Calculated properties

r²SCAN+rVV10//rev-vdW-DF2 gives the reaction Rh(EtCp)(cod)* → Rh(cyclo[CCH2CH2CHCHCH2CH2CH])(EtCp)* + H* on Rh(211) precovered with 7.9 O per nm² (1.78 nm² cell, cod: 1,5-cyclooctadiene) (remark: the same calculation in rev-vdW-DF2 missed its lab check on clean surfaces' barriers; the layer rearranges into a higher form than its reference, and a lower one may exist; the slab's lower magnetic state isn't used) a barrier height from the adsorbed reactant to the transition state of 0.57 eV and a transition-state energy relative to the gas-phase reactant of -1.31 eV.
r²SCAN+rVV10//rev-vdW-DF2 predicts that the step Ru(acac)3* → Ru(CH₃C(O)CHC(CH₂)O)(acac)2* + H* on the (0001) face of ruthenium precovered by 15.7 Si atoms per nm² (1.59 nm² cell, acac: acetylacetonate) (remark: the same calculation in rev-vdW-DF2 missed its lab check on clean surfaces' barriers; the search may have missed a lower arrangement of the layer) has a barrier height from the adsorbed reactant to the transition state of 0.69 eV, a reverse activation energy relative to the separately adsorbed products of 3.87 eV and a transition-state energy relative to the gas-phase reactant of -0.66 eV.
optB88-vdW//rev-vdW-DF2 predicts that the dissociation of adsorbed Cp2MoH2 into adsorbed CpMoH2 and Cp on the Mo(321) surface bearing 10.8 H per square nanometre (cell cross-section 1.67 nm^2) (remark: the same calculation in rev-vdW-DF2 missed its lab check on clean surfaces' barriers; an adsorbate's ring lies on the surface, and has nearly left its metal) has a barrier height from the adsorbed reactant to the transition state of 0.00 eV.
optB88-vdW//rev-vdW-DF2 gives the reaction Ir(C2H4)2(acac)* → Ir(CH3C(O)CC(CH3)O)(C2H4)2* + H* on Ir(111) precovered with 2.5 acac per nm² (1.61 nm² cell, acac: acetylacetonate) (remark: the same calculation in rev-vdW-DF2 missed its lab check on clean surfaces' barriers; the barrier may be far too high, as the path may not begin at the reactant's lowest pose) a barrier height from the adsorbed reactant to the transition state of 1.45 eV.
rev-vdW-DF2 predicts that the reaction Ru(EtCp)2* → Ru(EtCp)* + (EtCp)* on Al-terminated RuAl(100) precovered with 2.5 CH3 per nm² (cell cross-section 1.61 nm^2) (remark: this method missed its lab check on clean surfaces' barriers; the saddle has no imaginary mode on a rigid slab; DFT didn't follow the whole path) has a barrier height from the adsorbed reactant to the transition state of 2.34 eV and a transition-state energy relative to the gas-phase reactant of 1.28 eV.
RPBE//rev-vdW-DF2 gives the decomposition step of surface-bound cyclic C(CH₂CH₃)(SiI₂)CHCHCHCH to cyclic C(CH₂CH₃)(SiI)CHCHCHCH plus adsorbed I on Co/Si-terminated CoSi₂(110) (remark: the top lies below the separated reactants or products) a barrier height from the adsorbed reactant to the transition state of -0.09 eV.
rev-vdW-DF2 gives SiCl₃I* → SiCl₃* + I* on Si/Ti-terminated Ti₅Si₃(0001) (remark: this method missed its lab check; the program warned about an electronic state; it probably has a faster way to split) a barrier height from the adsorbed reactant to the transition state of 0.27 eV and a transition-state energy relative to the gas-phase reactant of -2.34 eV.
r²SCAN+rVV10//rev-vdW-DF2 gives the reaction cyclo[C(CH3)(SiH3)CHCHCHCH]* → cyclo[C(CH3)(SiH2)CHCHCHCH]* + H* on Si-terminated HfSi(210) (axes b < c < a) (remark: the same calculation in rev-vdW-DF2 missed its lab check) a barrier height from the adsorbed reactant to the transition state of 0.20 eV and a transition-state energy relative to the gas-phase reactant of -1.92 eV.